First-principles data

Q: What does PET-OMAD-S+D3(BJ) (machine-learned potential) give for HfGeSi₂O₈ (Pm) (remark: without LO-TO splitting)?
A: The highest zone-center phonon frequency is 899 cm⁻¹.

Q: What does LAK give for BaSr2Ti3O9 (P4/mmm) (+3% uniaxial strain along [110], other dimensions held)?
A: The hole mass (harmonic mean over directions) is 1.229 m_e.

Task: estimate the LDA result for HfPtSe₂Te₂ (Pm).
Answer: density of states within about 0.2 eV of the Fermi level 0.250 states/eV per atom

Q: What does PET-OMat-S (machine-learned potential) give for VTaNbC3 (C2/m) (C2/m order with 56% unlike pairs)?
A: The energy relative to the C2/m order with 67% unlike pairs is -0.884 meV/atom.

Task: estimate the PBE result for TiIr₃O₈ (Cmmm) (-1% uniaxial deformation along [001]).
Answer: energy relative to the unstrained cell 1.166 meV/atom and uniaxial stress, positive in tension -3.444 GPa

Q: What does MACE-MPA-0 (machine-learned potential) give for Lu2RhCoC2 (Pmmm)?
A: The lowest optical phonon at the zone centre (negative if imaginary) is 24.15 cm⁻¹.

Task: estimate the r2SCAN+rVV10 result for PbOS (P4/nmm) (remark: without LO-TO splitting).
Answer: highest zone-center phonon frequency 523 cm⁻¹

Q: What does PBEsol give for ordered Cd₀.₈Zn₀.₂Te (R3m)?
A: The elastic constant C13 is 29.59 GPa, the elastic constant C33 is 75.68 GPa, the elastic constant C44 is 13.87 GPa, the Poisson's ratio (Hill average) is 0.338, the longitudinal speed of sound in a polycrystal is 3.374 km/s and the transverse speed of sound in a polycrystal is 1.668 km/s.